monoclinic HfO2 [P21/c], C on O's site next to a vacancy of O, charge -1, spin 1/2, on the O site with 4 Hf at a mean 2.20 Å and the O site with 3 Hf at a mean 2.08 Å, about C1 symmetry, nucleus: Hf with 5 O at 2.06 to 2.30 Å and 1 C at 2.09 Å, 3.43 Å from the atom with the most spin by PBEsol on HSE06 geometries => local spin population from Voronoi analysis 0.146 electrons
bixbyite In2O3, Mn-on-In substitution, charge 0, spin 2, on the In site with 6 O at a mean 2.19 Å, about C2 symmetry, nucleus: Mn with 6 O at 1.93 to 2.30 Å, part of the defect and with the most spin by r2SCAN on HSE06 geometries => local spin population from Voronoi analysis 3.823 electrons
Si-I, substitutional Ag impurity, charge -2, spin 1/2, about C1 symmetry, nucleus: Si with 4 Si at 2.36 to 2.37 Å, 3.85 Å from the atom with the most spin by PBEsol on HSE06 geometries => local spin population from Voronoi analysis 0.027 electrons
4H-SiC, F–vacancy complex (F_C–V_C), 4H polytype, charge 0, spin 1/2, on the quasi-cubic site of C and the quasi-cubic site of C, about C1 symmetry, nucleus: Si with 3 C at 1.83 to 1.86 Å, with the most spin by DD-PBE0 on HSE06 geometries => local spin population from Voronoi analysis 0.417 electrons
Si2N2O [No. 36], Fe-on-Si substitution, charge +1, spin 3/2, about C1 symmetry, nucleus: Si with 1 O at 1.61 Å and 3 N at 1.71 to 1.76 Å, 2.99 Å from the atom with the most spin by DD-PBE0 on HSE06 geometries (remark: the ground state is unsure) => local spin population from Voronoi analysis 0.008 electrons
diamond-cubic Ge [Fd-3m], N on Ge's site, at the measured lattice, charge 0, spin 1/2, about C3v symmetry, nucleus: Ge with 1 N at 2.10 Å and 3 Ge at 2.50 Å, 3.44 Å from the atom with the most spin by DD-PBE0 on HSE06 geometries (remark: probably depends on the cell's size; sensitive to the k-mesh) => local spin population from Voronoi analysis 0.046 electrons
α-quartz SiO2 [No. 154], N–Cu complex (N_O–Cu_i), charge +1, spin 1/2, about C1 symmetry, nucleus: Si with 3 O at 1.60 to 1.64 Å and 1 N at 1.68 Å, 2.77 Å from the atom with the most spin, mean of 2 alike by hybrid DFT (HSE06) => local spin population from Voronoi analysis 0.003 electrons, spin-up minus spin-down s occupation in the atom's PAW sphere -0.001 electrons, integrated p spin density inside the atomic PAW sphere -0.001 electrons, d-orbital spin population in the atom's PAW sphere 0.002 electrons
β-Si3N4 [No. 176], Al–O complex (Al_Si–O_i), charge +1, spin 1, about C1 symmetry, nucleus: Si with 4 N at 1.71 to 1.77 Å, 1.77 Å from the atom with the most spin by hybrid DFT (HSE06) => local spin population from Voronoi analysis 0.001 electrons, spin-up minus spin-down s occupation in the atom's PAW sphere -0.003 electrons, integrated p spin density inside the atomic PAW sphere -0.006 electrons, d-orbital spin population in the atom's PAW sphere 0.005 electrons
InGaZnO4 [No. 10], Si–Zn complex (Si_Ga–Zn_Ga), Ga and Zn ordered in rows, charge +1, spin 1/2, about C1 symmetry, nucleus: Si with 4 O at 1.64 to 1.68 Å, part of the defect, 5.18 Å from the atom with the most spin by r2SCAN on HSE06 geometries => local spin population from Voronoi analysis 0.000 electrons
hafnon (HfSiO4), Al-on-Si substitution, charge 0, spin 1/2, about Cs symmetry, nucleus: Al with 4 O at 1.70 to 1.82 Å, part of the defect, 1.82 Å from the atom with the most spin by r2SCAN on HSE06 geometries (remark: a lower, rearranged state exists) => local spin population from Voronoi analysis -0.009 electrons
rutile SnO2, Sn vacancy, charge -2, spin 1, about Ci symmetry, nucleus: Sn with 6 O at 2.04 to 2.07 Å, 3.96 Å from the atom with the most spin, mean of 2 alike by hybrid DFT (HSE06) (remark: this charge is never the stable one) => local spin population from Voronoi analysis 0.000 electrons
zincblende GaP, gallium–phosphorus divacancy (V_Ga–V_P), charge +2, spin 1, about Cs symmetry, nucleus: Ga with 4 P at 2.35 to 2.37 Å, 4.43 Å from the atom with the most spin, mean of 2 alike by hybrid DFT (HSE06) => local spin population from Voronoi analysis 0.004 electrons, spin-up minus spin-down s occupation in the atom's PAW sphere -0.003 electrons, integrated p spin density inside the atomic PAW sphere -0.002 electrons, d-orbital spin population in the atom's PAW sphere 0.007 electrons